Calculated properties

VBO$_4$ [P$\bar{1}$, No. 2] / r2SCAN / mean V Bader volume 7.5 Å³ / mean B Bader volume 1.2 Å³ / mean O Bader volume 15.4 Å³
LaMnGe$_3$ [I4mm, No. 107] / r2SCAN / mean La Bader volume 22.3 Å³ / mean Mn Bader volume 14.1 Å³ / mean Ge Bader volume 21.5 Å³
LaTmS$_3$ [Pnma, No. 62] / r2SCAN / mean La Bader volume 20.6 Å³ / mean Tm Bader volume 14.4 Å³ / mean S Bader volume 27.5 Å³
K$_2$CaCeTe$_4$ [P2/m, No. 10] / r²SCAN+rVV10 / mean K Bader volume 22.5 Å³ / mean Ca Bader volume 14.9 Å³ / mean Ce Bader volume 21.5 Å³ / mean Te Bader volume 52.1 Å³
Zr4AgC3 [P63/mmc] / r2SCAN / mean Zr Bader volume 12.9 Å³ / mean Ag Bader volume 26.3 Å³ / mean C Bader volume 14.7 Å³
Sr$_2$MgAg$_7$ [P$\bar{4}$m2, No. 115] / r2SCAN / mean Sr Bader volume 20.4 Å³ / mean Mg Bader volume 8.5 Å³ / mean Ag Bader volume 26.4 Å³
Pd$_4$SnSb$_{12}$ [Im$\bar{3}$, No. 204] / r²SCAN+rVV10 / mean Pd Bader volume 19.5 Å³ / mean Sn Bader volume 28.6 Å³ / mean Sb Bader volume 26.7 Å³
Na3Ba3AsP2 [P-62m] / r²SCAN+rVV10 / mean Na Bader volume 10.5 Å³ / mean Ba Bader volume 30.0 Å³ / mean As Bader volume 50.6 Å³ / mean P Bader volume 42.6 Å³
Ag$_2$HfF$_6$ [P$\bar{6}$2m, No. 189] / r2SCAN / mean Ag Bader volume 17.4 Å³ / mean Hf Bader volume 9.3 Å³ / mean F Bader volume 11.2 Å³
Sm$_3$Rh [Pnma, No. 62] / r2SCAN / mean Sm Bader volume 27.2 Å³ / mean Rh Bader volume 32.2 Å³
In$_4$SnTe$_5$ [I4/mmm, No. 139] / r²SCAN+rVV10 / mean In Bader volume 23.2 Å³ / mean Sn Bader volume 24.9 Å³ / mean Te Bader volume 36.6 Å³
Cs$_3$Ge$_2$I$_4$Br$_3$ [Immm, No. 71] / r²SCAN+rVV10 / mean Cs Bader volume 40.2 Å³ / mean Ge Bader volume 17.9 Å³ / mean I Bader volume 50.9 Å³ / mean Br Bader volume 37.5 Å³
Zr2PtZn [P4/mmm] / r2SCAN / mean Zr Bader volume 15.0 Å³ / mean Pt Bader volume 24.7 Å³ / mean Zn Bader volume 19.1 Å³
Fe$_4$Ni$_7$Pt [P$\bar{1}$, No. 2] / r2SCAN / mean Fe Bader volume 10.6 Å³ / mean Ni Bader volume 11.2 Å³ / mean Pt Bader volume 16.8 Å³
BaSc$_2$Bi$_2$S [P4/mmm, No. 123] / r²SCAN+rVV10 / mean Ba Bader volume 30.5 Å³ / mean Sc Bader volume 12.2 Å³ / mean Bi Bader volume 45.6 Å³ / mean S Bader volume 26.8 Å³
Mn2VGa [Fm-3m] / r2SCAN / mean Mn Bader volume 13.5 Å³ / mean V Bader volume 12.2 Å³ / mean Ga Bader volume 16.1 Å³